Formula  Case  Method  Remark  ¹⁷O QCC (C_Q) [MHz]  EFG asymmetry parameter η
a-InGaZnO4 obtained at a quenching rate of 270 K ps⁻¹  O atom (bonded to 2 Ga and 1 Zn; 3.69 Å from the defect) at interstitial H (charge -1; as a hydroxyl; nearest metals Ga at 2.5 Å, In at 2.7 Å, Zn at 3.0 Å, In at 3.4 Å and In at 3.5 Å)  r2SCAN  such values missed their lab check; a learned potential made the glass; it may ionize in a larger cell; metals trap two of the electrons, and in HSE06 such forms are almost never as stable as charge +1  4.58  0.41